Simulation summary

RPBE predicts that O diffusion along the coincidence interface of Ru(0001) with O-terminated α-quartz SiO2(0001) (matched at 13:4 surface cells, rotated by 13.9°, SiO2 strained by -0.9% and -0.9%) (remark: the same calculation in r2SCAN missed its lab check; an idealized interface; some host atoms leave their sites in the lowest form) has an energy of interstitial O above the most favourable O configuration there of 0.00 eV.